DFT results

Q: What does r2SCAN+rVV10 give for Mg7Fe4O8(OH)10 (Cm) (remark: the magnetic order is undecided)?
A: The total magnetic moment per atom is 0.13 Bohr magnetons per atom.

Q: What does r2SCAN+D4 give for VS (Cmcm)?
A: The total magnetic moment per atom is 0.00 Bohr magnetons per atom.

Task: estimate the DFT (PBE) result for cubic Ti2LiS4 (Fd-3m, No. 227).
Answer: total magnetic moment per atom 0.09 Bohr magnetons per atom

Q: What does DFT (PBE) give for tetragonal YOI (P4/nmm, No. 129)?
A: The total magnetic moment per atom is 0.00 Bohr magnetons per atom.

Q: What does HSE06+D3 give for BaSiOTeSe (Pna21)?
A: The total magnetic moment per atom is 0.00 Bohr magnetons per atom.

Q: What does HSEsol give for cubic Sr3KSiCl3 (Pm-3m, No. 221)?
A: The total magnetic moment per atom is 0.00 Bohr magnetons per atom.

Task: estimate the r2SCAN+rVV10 result for monoclinic CdSiTe3 (C2/m, No. 12).
Answer: total magnetic moment per atom 0.00 Bohr magnetons per atom

Task: estimate the r2SCAN meta-GGA result for orthorhombic CaNaP (Pnma, No. 62).
Answer: total magnetic moment per atom 0.00 Bohr magnetons per atom